Simulation summary

Task: estimate the DFT-HSE06 result for Mn on Al's site in ScAl7N8 [Cm] (an ordered alloy, on the 2a site with 4 N neighbours at a mean 1.91 Å).
Answer: r<sub>min</sub>(Mn–N), charge state q = +2 1.76 Å, distance of the Mn atom from the lattice site, charge +2 0.02 Å, r<sub>min</sub>(Mn–N), charge state q = +1 1.85 Å, distance of the Mn atom from the lattice site, charge +1 0.07 Å, r<sub>min</sub>(Mn–N), charge state q = 0 1.96 Å and distance of the Mn atom from the lattice site, charge 0 0.06 Å

Q: What does DD-RSH-CAM give for silicon-site manganese in Si<sub>2</sub>CN<sub>4</sub> [Aea2]?
A: The r<sub>min</sub>(Mn–N), charge state q = 0 is 1.87 Å, the distance of the Mn atom from the lattice site, charge 0 is 0.33 Å, the r<sub>min</sub>(Mn–N), charge state q = -1 is 1.90 Å, the distance of the Mn atom from the lattice site, charge -1 is 0.20 Å, the r<sub>min</sub>(Mn–N), charge state q = -2 is 2.03 Å and the distance of the Mn atom from the lattice site, charge -2 is 0.32 Å.